Formula & Space group & System & Functional & Remark & Highest Γ-point phonon frequency [1/cm] \\
\hline
PbHg$_2$MgTe$_4$ & I-4, no. 82 & - & GGA-PBEsol & without LO-TO splitting & 228 \\
wolframite-type scandium orthoniobate & P2/c, no. 13 & (001) in-plane biaxial strain of +1% & GGA-PBEsol & without LO-TO splitting & 796 \\
TaNbAg & P4/nmm, no. 129 & - & GGA-PBEsol & without LO-TO splitting & 243 \\
Cu$_2$CrS$_4$ & I-42m, no. 121 & under an applied pressure of 8 GPa & DFT-LDA & without LO-TO splitting & 507 \\
ordered Mg$_{0.2}$Cd$_{0.8}$Se & R3m, no. 160 & (0001) in-plane biaxial strain of -1.2% & HSE06 hybrid DFT & without LO-TO splitting & 305 \\
MgWCl6 & R-3 & - & HSEsol & doubtful: the run may have ended in a false, metastable or unconverged electronic or spin state; without LO-TO splitting & 337 \\
ordered Sn$_{0.75}$Si$_{0.25}$O$_2$ & P-4m2, no. 115 & under an applied pressure of 2.5 GPa & r2SCAN meta-GGA & without LO-TO splitting & 863 \\
FeSi2 & P4/mmm & - & HSE06 hybrid DFT & without LO-TO splitting & 581 \\